We ran optB86b-vdW on r²SCAN geometries on a chromium substitutional on titanium in orthorhombic titanium disilicide (TiSi₂) (space group Cmcm, orthorhombic) and found that its atomic magnetic moment of chromium is 1.26 Bohr magnetons.
When the band of the rock of CH3 bonded to Ga (mixed with the rock of CH3 bonded to Al; 2 modes per cell) at the reacting site before the step AlMe2* → AlMe* + Me* (earlier: AlMe3 monomer dissociates at its bond to Me) on bare surface of amorphous InGaZnO₄ (cell area 1.2 nm²) is calculated with r²SCAN+rVV10 (remark: not checked against measurements; one small patch, and a learned potential made the glass), the out-of-plane IR intensity per cell is 8.1 km/mol.
When AlN(0001), with three F for every four top Al atoms, after replacing 6.0 N per nm² by 3 F each (1.00 nm² cell) is calculated with r²SCAN+rVV10 (remark: a rebuilt layer, which a real surface needn't reach; the polar slab has an unscreened field), the shift of the vacuum level from the unmodified surface, relative to the potential deep in the slab is 0.02 eV.
We ran PBEsol on the band of the antisymmetric Si-Cl stretch of Cl bonded to Si (mixed with the symmetric Si-N stretch of NH bonded to two Si; 2 modes per cell) at the reacting site after the step N-H* + SiCl4 → N-SiCl3* + HCl on β-Si₃N₄(0001) with surface densities of 6.0 nm⁻² for NH₂ and 6.0 nm⁻² for NH (cell area 1.5 nm²) (remark: such values missed their lab check in r2SCAN+rVV10; the product may have lower forms; less sure, as it couples to atoms that were held) and found that its intensity-weighted harmonic frequency ΣI_iω_i/ΣI_i is 557 cm-1.
When the complex formed by a calcium substitutional on gallium and an arsenic substitutional on nitrogen in wurtzite gallium nitride (charge 0, spin 1/2, about C3v symmetry, nucleus: Ga with 4 N at 1.96 to 1.97 Å, 3.12 Å from the atom with the most spin) is calculated with DD-PBE0 on HSE06 geometries, the e²qQ/h for ⁶⁹Ga is 1.27 MHz and the integrated spin magnetization in the atom's Voronoi volume is 0.003 electrons.
When interstitial H in amorphous In2O3 (in cells of 150 atoms) (averaged across sites, E_F at the CBM, relative to half the H₂ energy) is calculated with HSE06 (remark: a learned potential made the glass; not checked against measurements), the E_form, charge state +1 is -1.35 eV and the formation energy E_f of the -1 charge state (-1 state restricted to the hydride) is 1.79 eV.
When a single W adatom on Cu(111) with Al in a quarter of its top layer is calculated with PBEsol (remark: the same calculation in r2SCAN+rVV10 missed its lab check on metal adatoms; functionals disagree on its spin; the added element's arrangement is assumed), the E_ad, free-atom reference (negative for exothermic adsorption) is -3.994 eV.
We ran harmonic transition-state theory on optB88-vdW//rev-vdW-DF2 on the loss of one H atom from adsorbed HCHO to the Ir(111) surface, leaving HCO* and H*, at a PF₃ precoverage of 2.9 per nm² (surface cell area 1.03 nm²) (remark: the same calculation in rev-vdW-DF2 missed its lab check on clean surfaces' barriers; the saddle is mainly another motion than the bond's breaking) and found that its log10 of the rate constant of the forward reaction in s⁻¹ at 200 °C is 11.9, its log10 of the rate constant of the forward reaction in s⁻¹ at 300 °C is 12.1, its log10 of the rate constant of the forward reaction in s⁻¹ at 400 °C is 12.2 and its log10 of the reverse reaction rate per site in s⁻¹ at unit coverages and 300 °C is 5.6.
When a single Mo atom adsorbed on a pseudomorphic Pd bilayer on W(110) is calculated with RPBE (remark: not checked against measurements; the adatom is metastable, as it's lower once it enters or rearranges the surface; it may sink or react before it hops; the added element's arrangement is assumed), the barrier for replacement of a surface-layer atom by the adatom (exchange process) is 0.335 eV.
We ran HSE06 on r²SCAN geometries on an O atom (bonded to 3 Ga; 2.71 Å from the defect) at interstitial H (charge -1; as a hydroxyl; nearest metals Ga at 2.3 Å, Ga at 2.5 Å, Ga at 2.6 Å, Ga at 2.7 Å and Ga at 2.9 Å) in amorphous indium gallium oxide with an atomic In:Ga ratio of 1:5 (remark: such values missed their lab check; a learned potential made the glass; metals trap two of the electrons, and in HSE06 such forms are almost never as stable as charge +1; includes a lasting rearrangement of the glass) and found that its nuclear quadrupole coupling constant C_Q of ¹⁷O is 6.64 MHz.
When the complex formed by a phosphorus substitutional on silicon and a boron substitutional on carbon in beta-silicon carbide (3C polytype, charge +1, spin 1/2, about Cs symmetry, nucleus: B with 1 P at 1.86 Å and 3 Si at 1.95 to 2.02 Å, part of the defect and with the most spin) is calculated with HSE06 (remark: probably depends on the cell's size; in a test radical the isotropic part was over 25% off the all-electron value), the smallest-magnitude ¹¹B A-tensor principal component is -11.7 MHz, the middle ¹¹B hyperfine tensor eigenvalue (ordered by magnitude) is -12.1 MHz, the largest-magnitude principal value of A(¹¹B) is 55.6 MHz and the core spin-polarisation contribution to the ¹¹B Fermi contact term is -29.5 MHz.
When the aqueous cleavage of the Ti-O bond of Ti(OH)F2-OTi(OH)3 (a cluster model of TiO2) by acid hydrolysis with H3O⁺ (3 further explicit waters, etchant at 1 mol/L, hydrolysis) is calculated with ωB97M-V/SMD//B3LYP-D4 (remark: this method missed its lab check; the metal has fewer neighbors than in many solids, so may react far more easily than its film; the metal may hold too few waters; ωB97M-V's barriers on metals are below measured ones; forms with a further bridge, which can be much lower, were left out), the activation free energy at 25 °C (largest rise from the reactants or any earlier minimum) is 47.0 kJ mol⁻¹ and the log10 of the per-bond transition state theory rate in s⁻¹ at 25 °C in 1 M etchant is 4.6.
When a Zn atom (bonded to 4 O; 3.10 Å from the defect) at an O vacancy with one H 2.2 Å away (charge -1; as H on metal; the missing O was bonded to 1 In and 2 Ga; the metals nearest to the vacant site are Ga at 1.0 Å, Ga at 1.8 Å, In at 2.7 Å, In at 3.0 Å and Zn at 3.4 Å) in a-In–Ga–Zn–O with cation ratio In:Ga:Zn = 2:1:1 is calculated with r²SCAN (remark: such values missed their lab check; a learned potential made the glass; metals trap two of the electrons, and in HSE06 such forms are almost never as stable as charge +1), the C_Q(⁶⁷Zn) is 36.8 MHz and the asymmetry parameter η of the electric field gradient tensor is 0.72.
When a single Ga adatom on bare InAs(110) is calculated with rev-vdW-DF2 (remark: the same calculation in r2SCAN+rVV10 missed its lab check on barriers), the ΔE_hop, easy direction is 0.204 eV and the hopping diffusion barrier E_hop along the next-easiest direction after the easiest is 0.479 eV.
We ran r²SCAN on an O atom (bonded to 3 In and 1 Ga; to 2 In and 1 Ga without the defect; 2.87 Å from the defect) at an O vacancy holding one H (charge -1; as H on metal; the missing O was bonded to 2 In and 1 Ga; nearest metals In at 1.6 Å, Ga at 1.8 Å, In at 2.2 Å, In at 3.5 Å and In at 3.5 Å) in amorphous In-Ga oxide (In:Ga = 2:1) (remark: such values missed their lab check; a learned potential made the glass; it may ionize in a larger cell; metals trap two of the electrons, and in HSE06 such forms are almost never as stable as charge +1) and found that its nuclear quadrupole coupling constant C_Q of ¹⁷O is -4.33 MHz and its asymmetry parameter η of the electric field gradient tensor is 0.67.
We ran PBEsol on the band of the antisymmetric Co-O stretch of O bonded to three Co (2 modes per cell) at the reacting site after the step MoO2Cl2 → MoOCl2* + O* on bare cobalt (0001) substrate (cell area 0.8 nm²) (remark: the product may have lower forms) and found that its mean bond length ⟨r⟩ of the stretching bonds is 1.830 Å.
When a gold substitutional on tantalum in LiNbO3-type lithium tantalate is calculated with r²SCAN with HSE06 band edges (remark: the carriers may be the host's own; a charge may not be stable; a further charge may be stable), the highest thermodynamically stable charge state is 3 e.
We ran harmonic transition-state theory on rev-vdW-DF2 on the loss of one O atom from adsorbed HCOOH to the Ru(10-15) surface, leaving CHOH* and O*, at a CO precoverage of 8.9 per nm² (surface cell area 1.35 nm²) (remark: this method missed its lab check on clean surfaces' barriers; the barrier may be too high, as the path starts above the reactants' lowest state; the layer rearranges into a higher form than its reference, and a lower one may exist; the search may have missed a lower arrangement of the layer) and found that its log10 of the reactive sticking probability at 300 °C, assuming no blocking by the layer is -8.2.
We ran r²SCAN+rVV10 on a single palladium adatom at an A-type step, with its square microfacet, on Rh(111) (remark: this method missed its lab check on barriers; the slab's magnetism may be an artefact) and found that its hopping activation energy on the upper side of the step, on the terrace is 0.140 eV, its barrier to adatom hopping along the ascending step edge, on the lower terrace side is 0.500 eV, its E_hop for descent over the step (from the upper edge) is 0.581 eV, its ΔE_ES for the hopping mechanism, E_TS(descent) − E_TS(terrace) is 0.499 eV, its exchange barrier for interlayer transport down the step, measured from the upper-edge site is 0.683 eV and its excess energy of the exchange-descent transition state over the terrace-diffusion transition state is 0.601 eV.
When the etch step (*Ge)2GeBr2 → the surface without it + GeBr2(g) (GeBr2 leaving; once the site has reacted with 1 Br2) on Ge(100)-(2×1):Br with one Br per dimer atom (1.28 nm² surface cell) is calculated with r²SCAN+rVV10 (remark: not checked against measurements; includes the strain of a crowded layer; one ligand starts as a bridge to another atom; other bonds change too), the ΔE_rxn to the adsorbed (pre-desorption) products is 0.11 eV.
We ran PBEsol on HSE06 geometries on the complex formed by a tin substitutional on hafnium and a scandium substitutional on hafnium in m-hafnium oxide (charge 0, spin 1/2, about C1 symmetry, nucleus: Sc with 7 O at 2.05 to 2.34 Å, part of the defect, 2.19 Å from the atom with the most spin) (remark: not checked against measurements) and found that its scandium-45 quadrupole coupling constant (QCC) is -13.8 MHz.
We ran rev-vdW-DF2//r²SCAN+rVV10 on the reaction Ga(C2H5)2* + F* + Zn(C2H5)2(g) → Ga(C2H5)3* + ZnF(C2H5)(g) at a top Ga atom (originally bonded to 5 F) on GaF₃(01-12), fivefold site (2.01 nm² surface cell) (remark: not checked against measurements; a state may be metastable) and found that its reaction energy of the ligand's uptake is 0.28 eV.
We ran r²SCAN molecular dynamics on one impact of a neutral 25 eV Ar atom on free-standing single-layer graphene (projectile launched perpendicular to the surface, aimed to miss one top-layer carbon atom by 0.76 Å and another by 0.86 Å, 0 K target, depths taken from the highest host atom, negative above it) (remark: one trajectory, not a mean) and found that its PE gain (t = 1.2 fs) is -0.03 eV, its PE gain (t = 7.1 fs) is 0.28 eV, its PE gain (t = 13.1 fs) is 2.77 eV, its PE gain (t = 20 fs) is 10.68 eV, its PE gain (t = 23.6 fs) is 13.53 eV and its PE gain (t = 46.2 fs) is 13.61 eV.
When the polar Pca2₁ phase of ZrO₂ with 6.25 cat.% Al and 6.25 cat.% Ta (coherent with the (001) plane of the polar phase at -2% biaxial strain, in its own most stable orientation, one SQS supercell (Zr₂₈Al₂Ta₂O₆₄)) is calculated with LDA (remark: not checked against measurements), the relative energy (polar Pca2_1 film = 0) is -17.5 meV per formula unit.